We ran PBE0-D3(BJ)//ωB97X-D3(BJ) on the gas-phase ion-pair formation e⁻ + SiH3(iBu) → SiH2(iBu)⁺ + H⁻ + e⁻ (remark: not checked against measurements) and found that its thermochemical onset at 0 K is 9.89 eV. We ran PBE0-D3(BJ)/SMD//B3LYP-D4 on the aqueous cleavage of the Ga-As bond of GaCl2(H2O)-AsH2 (a cluster model of GaAs) by acid hydrolysis with H3O⁺ (3 further explicit waters, etchant at 1 mol/L, hydrolysis) (remark: this method missed its lab check; in ωB97M-V/SMD it lies below a neighboring minimum, so is no barrier from that side; includes the metal's uptake of water; the metal may hold too few waters) and found that its ΔG_TS2 relative to the free reactants (Ga-As breaking, T = 25 °C) is 33.8 kJ mol⁻¹. We ran r2SCAN-D4/SMD//B3LYP-D4 on the aqueous reaction H2SO4 + Si(OH)3(OSiH3) → Si(OH)3(OS(O)2(OH)) + SiH3(OH) (undissociated molecules at 1 mol/L in pure water, no explicit solvent) (remark: checked against only a few measurements) and found that its ΔG of reaction (25 °C) is 19.0 kJ mol⁻¹. When Hf(NMe2)4* on bare Al(111) (non-dissociative adsorption, θ = 0.91 nm⁻²) is calculated with rev-vdW-DF2 (remark: the same calculation in r2SCAN+rVV10 missed its lab check), the E_slab+ads − E_slab − E_ads,free is -1.78 eV.